{"formula": "atomic N adsorbed on bare anatase TiO2(001)", "case": "adsorbate density 0.78 nm^-2", "xc": "r2SCAN+rVV10", "remark": "the real surface's reconstruction is left out; the surface is metastable, as it has a lower form; a bond of the surface opens", "net Bader charge on the adsorbate [e]": -0.32, "vacuum level shift on adsorption [eV]": 0.17, "magnitude of the adsorbate's Hirshfeld spin moment [μB]": 0.49}
{"formula": "Ge(110) surface with each topmost Ge atom bonded to one H atom", "case": "etch step (*Ge)(*GeH)GeBr2 + HBr(g) → (*Ge)GeBr3 + *GeH2 (HBr breaking the Ge-Ge chain bond; once the site has reacted with 1 HBr), periodic slab with a lateral area of 1.36 nm²", "xc": "HSE06-D3(BJ)//r2SCAN+rVV10", "remark": "its k-points omit Γ, so the gap may be too wide; other bonds change too", "calculated gap of the thin slab with its surface states (at the transition state) [eV]": 0.96}